Calculated properties

hybrid DFT (HSE06) predicts that NaScS2 (space group R-3m) (+1.5% uniaxial strain along [11-20]) has a calculated E_g (direct) of 3.564 eV. DFT-PBEsol predicts that K2LiGaF6 (space group Fm-3m) (at 7.5 GPa) has a calculated E_g (direct) of 6.916 eV.